crystal, space group, system, functional, remark, log10 of the vacancies per host atom needed to trap half of the H (100 °C), log10 of the vacancies per host atom needed to trap half of the H (400 °C), log10 of the vacancies per host atom needed to trap half of the H (800 °C)
CoSi, P213, "bound H–vacancy pair, with the vacancy on the Co site,", PBEsol on rescaled r2SCAN geometries, not checked against measurements, -4.4, -2.8, -2.1
TaSi2, P6222, "bound H–vacancy pair, with the vacancy on the Si site,", RPBE on rescaled r2SCAN geometries, not checked against measurements, -13.4, -7.7, -5.1